Calculated properties

RaO2 (I4/mmm, No. 139)
functional: r2SCAN
decomposition energy per O2 released: 1.69 eV per molecule
mass of O2 liberated in step 1 per unit mass of starting material: 6.2 %

Ba5Tl2Bi (I4/mcm, No. 140)
functional: r²SCAN+rVV10
atomic volume: 42.7 Å³ per atom

RbClO3 (R3m, No. 160)
functional: PBE
calculated bandgap: 5.34 eV

A-site-ordered perovskite LuCu3Fe4O12
functional: PBE
highest magnetic moment on any atom: 2.34 μ_B
net magnetization: 0.63 T
modulus of the electron spin polarization P(E_F): 39 %
energy by which FM order is favored over the best competing order: 33 meV per magnetic atom

NaAu2TaSe4 (P-42m)
functional: HSE06
calculated minimum direct energy gap: 2.08 eV

Rb2CdO2 (Pbcn, No. 60)
functional: r2SCAN
ε_elec from r2SCAN: 3.43

Ca2Os9B6 (P6/mmm, No. 191)
functional: PBE
calculated bandgap: 0.00 eV

LuCuW2O8 (P-1), temperature: 1200
functional: PET-MAD corrected by r²SCAN
spread in axial thermal expansivity (largest minus smallest) from 300 to 1200 K, by molecular dynamics with an interatomic potential corrected by density functional theory: 14.4 ×10⁻⁶ K⁻¹
magnitude of the average coefficient of linear thermal expansion between 300 and 1200 K: 6.2 ×10⁻⁶ K⁻¹